Calculated properties

The (10-12) facet of hexagonal Al1 Fe3 Sc2 (P63/mmc) was studied in r²SCAN, where its work function equals 3.37 eV.
The (111) facet of CsCl-type TiCo was studied in r²SCAN, where its work function equals 3.62 eV.
Within r²SCAN, the (0001) facet of hexagonal Be4 Ga2 Ge2 Si3 Th5 (P-6m2) is found to have a work function of 4.39 eV.
The (021) surface of ZrGa2Si (Cmcm) was studied in r²SCAN, where its work function equals 4.27 eV.
The (011) facet of orthorhombic N3 Nb2 (Immm) was studied in r²SCAN, where its work function equals 4.45 eV.
Within r²SCAN, the (10-10) surface of eta-MgZn2 (P63/mmc) is found to have a work function of 3.99 eV.
The (211) facet of tetragonal Fe4 P2 Th1 (P42/mnm) was studied in r²SCAN, where its work function equals 3.71 eV.
Within r²SCAN, the (010) facet of Ruddlesden–Popper bilayer strontium ruthenate (Ccce) is found to have a work function of 1.95 eV.
Within r²SCAN+rVV10, the (10-11) facet of hexagonal LaGe2 (lanthanum digermanide) (P6/mmm) is found to have a work function of 3.87 eV.
The (001) facet of tetragonal Ni2 Rh1 Sb3 Y3 (I-4m2) (no spin) was studied in r²SCAN, where its work function equals 3.74 eV.
The (11-20) surface of Ti3Co4Ga (R-3m) was studied in r²SCAN, where its work function equals 4.36 eV.
Within r²SCAN+rVV10, the (10-1) facet of monoclinic Ag1 Ba6 S5 (C2/m) is found to have a work function of 1.94 eV.
The (001) facet of tetragonal Ge1 Nd1 Ru1 (P4/nmm) was studied in r²SCAN, where its work function equals 2.39 eV.
Within r²SCAN, the (001) facet of monoclinic Al6 Os4 Si1 Zn1 (P2) is found to have a work function of 4.49 eV.
The (111) facet of orthorhombic Cu1 Mg2 (Fddd) was studied in r²SCAN, where its work function equals 3.59 eV.
The (103) facet of tetragonal Cu1 La1 Sb2 (P4/nmm) was studied in GGA-PBEsol, where its work function equals 3.92 eV.